Calculated properties

Crystal, System, Method, Remark, D(0 K) [eV]
BrF⁺ formation from gaseous BrF₂⁺ by neutral loss of F, -, ωB97M-V//ωB97X-D3(BJ), not checked against measurements, 2.36
the gas-phase dissociation SnF4(NH3)⁺ (in loosely held pieces) → SnF4⁺ + NH3, -, ωB97M-V//ωB97X-D3(BJ), not checked against measurements, 4.46
gas-phase dissociation Mo(cod)(CO)⁺ → Mo(cod)⁺ + CO, "cod: 1,5-cyclooctadiene", ωB97M-V//ωB97X-D3(BJ), not checked against measurements; far from the other functionals; a ground state's spin is unsure, 1.72
loss of Br⁻ from gaseous RuBr₂(CO)⁻ to give RuBr(CO), -, ωB97M-V//ωB97X-D3(BJ), not checked against measurements; a ground state's spin is unsure, 2.81